Calculated properties

## gas-phase abstraction Mo(PhEt)2 + CH3 → Mo(cyclo[C(CHCH3)CHCHCHCHCH])(PhEt) + CH4, PhEt: ethylbenzene
ωB97M-V//ωB97X-D3(BJ) results
remark: this method missed its lab check on transition metals' reaction enthalpies
reaction enthalpy ΔHr (298 K): -69.9 kJ/mol
reaction free energy ΔG at 100 °C and 1 bar: -73.2 kJ/mol
reaction free energy ΔG at 200 °C and 1 bar: -74.1 kJ/mol
reaction free energy ΔG at 300 °C and 1 bar: -74.9 kJ/mol
reaction free energy ΔG at 400 °C and 1 bar: -75.6 kJ/mol

## gas-phase ligand exchange Ga(CH3)3 + Si(CH3)3(N(CH3)2) → Ga(N(CH3)2)(CH3)2 + Si(CH3)4
transition-state theory with Eckart tunneling on PW6B95-D3(BJ)//ωB97X-D3(BJ) results
remark: not checked against measurements
log10 of the high-pressure-limit rate constant (cm³ molecule⁻¹ s⁻¹) at 100 °C: -33.0
log10 of the high-pressure-limit rate constant (cm³ molecule⁻¹ s⁻¹) at 200 °C: -29.7
log10 of the high-pressure-limit rate constant (cm³ molecule⁻¹ s⁻¹) at 300 °C: -27.5
log10 of the high-pressure-limit rate constant (cm³ molecule⁻¹ s⁻¹) at 400 °C: -25.9

## S added to a threefold-coordinated C atom (bonded to three Si) near the interface of SiO2 with the polar surfaces of 4H-SiC, 1.0 Å into the 4H-SiC from interface 2, the C face, (000-1), of 4H-SiC against SiO2
r2SCAN meta-GGA results
remark: one site in one model; the site was built around H, so may be tight; a lower structure may be missing; not checked against measurements
dissociation energy for release of a free S atom, defect charge q = 0 in both initial and final states: 1.87 eV
dissociation energy for release of a free S atom, defect charge q = -1 in both initial and final states: 2.01 eV
energy required to remove the bound S as a free atom when the Fermi level lies at the 4H-SiC valence band maximum (VBM): 2.15 eV
Eb vs. free S atom (EF = Ev + Eg/2 in 4H-SiC, > 0 if bound): 1.94 eV
Eb vs. free S atom (EF = Ec of 4H-SiC, > 0 if bound): 2.01 eV

## amorphous In2O3, O atom (bonded to 4 In; 2.02 Å from the defect) at interstitial H (charge +1; as a hydroxyl; nearest metals In at 2.4 Å, In at 2.4 Å, In at 2.5 Å, In at 2.7 Å and In at 3.5 Å)
HSE06 on r2SCAN geometries results
remark: such values missed their lab check; a learned potential made the glass; the structure isn't a minimum in HSE06
¹⁷O QCC (C_Q): 2.15 MHz

## the aqueous cleavage of the Ge-O bond of Ge(OH)-OGeOH (a cluster model of GeO) by H3PO4, 3 further explicit waters, etchant at 1 mol/L, associative path
PBE0-D3(BJ)/SMD//B3LYP-D4 results
remark: this method missed its lab check
ΔGRC relative to isolated reactants (T = 25 °C): 7.3 kJ/mol
Gibbs energy change from the separated reactants to the first intermediate (adduct) at 25 °C: -23.1 kJ/mol
relative free energy at 25 °C of the adduct formed as the second intermediate, with the sum of the isolated reactants set to zero: -22.7 kJ/mol
ΔG(separated reactants → product complex) at 25 °C: -12.8 kJ/mol

## Ni atom dissolved interstitially in amorphous GeO2, charge 0, mean over cells' lowest sites
r2SCAN meta-GGA results
remark: this method missed its lab check; a learned potential made the glass
NN distance around Ni: 1.86 Å

## amorphous In-Ga-Zn-O (In:Ga:Zn = 1:4:1), O atom (bonded to 4 Ga at 1.97 to 2.11 Å), defect-free, quenched sample 7
LAK on r2SCAN geometries results
remark: such values missed their lab check; a learned potential made the glass
¹⁷O QCC (C_Q): 1.44 MHz

## amorphous In-Ga-Zn-O (In:Ga:Zn = 3:1:1), O atom (bonded to 4 In; 3.45 Å from the defect) at an O vacancy (charge 0; the missing O was bonded to 2 In and 2 Zn; nearest metals Zn at 1.4 Å, Zn at 1.5 Å, In at 2.4 Å, In at 2.6 Å and Zn at 3.6 Å)
r2SCAN meta-GGA results
remark: not checked against measurements; a learned potential made the glass; with the core hole its sign may differ
initial-state O 1s binding energy relative to the average for oxygen in the defect-free film: 0.66 eV
initial-state ΔBE(O 1s) vs. the same atom without the defect: 0.06 eV

## CNTi2 (I41/amd), vacancy-assisted diffusion of substitutional In on Ti sites, an ordered alloy
r2SCAN meta-GGA results
q_Bader(In) at the transition state: 1.54 e
transition-state indium magnetic moment: 0 μB
saddle-point relaxation volume: 11.4 Å^3
closest In-N contact in the saddle-point configuration: 2.18 Å
closest In-C contact in the saddle-point configuration: 2.22 Å

## low-k organosilicate glass (SiCOH) with a 1:3 CH3:Si ratio (Si30C10O55H30 supercell), reaction Si-O + H2S → Si-SH + H-O of one molecule with one Si-O bond, at one 1.63 Å bond picked for a low product, with the attacked Si bonded to 3 O and 1 C, and the leaving O to 2 Si at an angle of 151° to the bond
r2SCAN+rVV10 results
remark: not checked against measurements; the glass is a bond-switching model
energy of the pre-reaction complex relative to the gas-phase molecule and the bare glass: 0.03 eV

## gas-phase oxidative addition Pt(CH3)2(cod) + HF → PtH(CH3)2(cod)F, cod: 1,5-cyclooctadiene
ωB97M-V//ωB97X-D3(BJ) results
remark: this method missed its lab check on activation energies; a far lower saddle may exist
enthalpy of activation at 298 K (singlet pathway, from separated reactants): 174.4 kJ/mol

## Cl:Si0.5Ge0.5(100)-(2×1) with both atoms of every dimer singly Cl-terminated, surface Cl atom (bonded to Si of the adsorbate; 2.3 Å above the adsorbate-free surface's top heavy atom) beside reacted SiH3(NiPr2) (split into C6H16ClNSi (with Cl from the slab, with no bond to the surface) and H (on Ge)), coverage 0.82 per nm²
r2SCAN+rVV10 results
remark: one random arrangement of the alloy; other products may be lower
length of the Cl-Si bond to the adsorbed species: 2.09 Å

## OH-terminated a-SiO2, 4.1 OH/nm², etch step (*O)2SiF(OH) + HF(g) + NH3(g) → (*O)2SiF2 + H2O(g) + NH3(g) (HF replacing OH, with NH3 as the proton's relay), at a site where one Si atom starts bonded to F at 1.59, O at 1.59, O at 1.61, O at 1.63 Å, 1.45 nm² cell
r2SCAN+rVV10 results
remark: not checked against measurements; one patch of a glass that a learned potential made; one site of one small amorphous model; the reference surface relaxed to a lower form; the surface is metastable, as it has a lower form
energy of reaction between the separated reactants and the separated products: -0.29 eV

## (11-20) facet of α-AlF3, ligand transfer F* + SiCl4 → Cl* + SiFCl3, which hands Cl to a top Al atom (originally bonded to 5 F), 1.39 nm² cell
ωB97M-V//r2SCAN+rVV10 results
remark: r2SCAN+rVV10 missed its lab check on barriers
Ea from the adsorbed state: 0.33 eV
transition-state energy relative to the separated reactants: -0.43 eV
transition-state energy relative to the adsorbed products: 0.42 eV

## ligand-dissociation step Ru(cyclo[CH2CHCHCHCHCH])(CO)3* ⟶ Ru(CO)3* + cyclo[CH2CHCHCHCHCH]* at the Ru(10-15) surface
harmonic transition-state theory on rev-vdW-DF2 results
remark: this method missed its lab check on barriers; an adsorbate's ring lies on the surface, and has nearly left its metal
log10 of the forward rate coefficient in s⁻¹ at 200 °C: 9.3
log10 of the forward rate coefficient in s⁻¹ at 300 °C: 10.0
log10 of the forward rate coefficient in s⁻¹ at 400 °C: 10.5

## uncovered (111) face of iridium, band of the antisymmetric deformation of CH3 bonded to N (mixed with the umbrella of CH3 bonded to N; the lower in wavenumber of 2 such; one mode per cell) at the reacting site after the step Hf(NMe2)4 → Hf(NMe2)3* + NMe2*, 1.0 nm² cell
r2SCAN+rVV10 results
remark: the product may have lower forms
fraction of the band's vibrational character from the assigned motion: 67 %